DFT results

crystal & case & functional & remark & result \\
\hline
amorphous InGaZnO4 (cooled at 3 K/ps) & O atom (bonded to 2 In and 2 Zn at 1.98 to 2.29 Å), defect-free, quenched sample 8 & r2SCAN & such values missed their lab check; a learned potential made the glass & C_Q (e²qQ/h) of ¹⁷O 1.69 MHz; quadrupole asymmetry parameter η 0.32 \\
a-In–Ga–Zn–O with cation ratio In:Ga:Zn = 4:2:3 & O atom (bonded to 3 In and 1 Zn at 2.16 to 2.32 Å), undefected host, quenched structure no. 5 & LAK on r²SCAN geometries & such values missed their lab check; a learned potential made the glass & C_Q (e²qQ/h) of ¹⁷O 3.42 MHz \\
a-In–Ga–Zn–O with cation ratio In:Ga:Zn = 3:1:2 & O atom (bonded to 2 In and 1 Ga; 3.44 Å from the defect) at an O vacancy (charge +2; the missing O was bonded to 1 In and 3 Zn; nearest metals Zn at 2.2 Å, In at 2.3 Å, Zn at 2.5 Å, Zn at 2.5 Å and Zn at 3.4 Å) & LAK on r²SCAN geometries & such values missed their lab check; a learned potential made the glass & C_Q (e²qQ/h) of ¹⁷O 5.38 MHz \\
amorphous In2O3 & O atom (bonded to 4 In; 3.23 Å from the defect) at an O vacancy (charge +2; the missing O was bonded to 4 In; nearest metals In at 2.3 Å, In at 2.5 Å, In at 2.5 Å, In at 2.6 Å and In at 3.1 Å) & r2SCAN & such values missed their lab check; a learned potential made the glass & C_Q (e²qQ/h) of ¹⁷O 2.29 MHz; quadrupole asymmetry parameter η 0.85 \\